Task: estimate the rev-vdW-DF2 result for an ordered monolayer of the amine C8H19N (R-NH2 → RNH2*, R = octyl) on unmodified ZrO2(001) in the monoclinic phase (3.73 molecules/nm², 1 per cell).
Answer: number of gauche bonds in the tails 0 per cell, mean number of bonds to the surface 1 per molecule and bond length from the molecule's N to the surface's Zr 2.40 Å

Q: What does rev-vdW-DF2 give for an ordered monolayer of the phosphonic acid C10H6F17O3P (R-PO(OH)2 → RPO3H* + H*, R = 1H,1H,2H,2H-perfluorodecyl, H* on a surface anion) on bare AlN(10-10) (2.59 molecules per nm², 2 per cell) (remark: protons moved, so the layer isn't quite the equation's product)?
A: The number of gauche bonds in the tails is 0 per cell, the mean number of bonds to the surface is 2 per molecule and the mean bond length from the molecule's O to the surface's Al is 1.76 Å.